Calculated properties

HSE06 gives NiSi0.5Ge0.5(10-1) contact on Si0.5Ge0.5(111) with Ga at the Ge or Si site of the interface (at a coverage of 1.88 × 10¹⁴ atoms cm⁻²) (remark: an idealized interface; the same calculation in r2SCAN failed its lab check) an energy relative to the main interface site (in place of Si, in the interior of Si0.5Ge0.5) of 1.12 eV, an energy relative to the main interface site (in place of Si, in the third atomic layer of Si0.5Ge0.5) of 0.94 eV, an energy relative to the main interface site (in place of Si, in the first atomic layer of NiSi0.5Ge0.5) of 0.00 eV, an energy relative to the main interface site (in place of Ge, in the second atomic layer of NiSi0.5Ge0.5) of 0.15 eV and an energy relative to the main interface site (in place of Ge, in the interior of NiSi0.5Ge0.5) of 0.28 eV.
r²SCAN with HSE06 band edges predicts that an AuIn2/4H-SiC (0001) Schottky junction (remark: this method failed its lab check) has an electron barrier of 1.46 eV and a hole barrier of 1.68 eV.
r²SCAN+rVV10 gives cubic CoAl (110) with an orthorhombic NbB (010) overlayer a work of separation of 4.37 J/m², a shortest distance across of 2.49 Å and a contact potential of -0.70 eV.
r²SCAN with HSE06 band edges gives crystalline Ta3TiN4/a-Al2O3, with 7 interfacial O atoms per nm² (remark: a learned potential made the glass; doubtful) a hole barrier of 2.879 eV.